Simulation summary

Calculations on Ti$_2$TaVMn (space group Fmm2) with r²SCAN (remark: doubtful: the cell and its end members may not have kept one structure) yield a ΔH$_{mix}$ relative to Ti$_2$V$_2$Mn (I4/mmm) and Ti$_2$Ta$_2$Mn (I4/mmm) of -0.822 meV/atom. Calculations on Ti4TaV3Mn2 (space group Amm2) with r²SCAN (remark: doubtful: the cell and its end members may not have kept one structure) yield a ΔH$_{mix}$ relative to Ti$_2$V$_2$Mn (I4/mmm) and Ti$_2$Ta$_2$Mn (I4/mmm) of 32.18 meV/atom.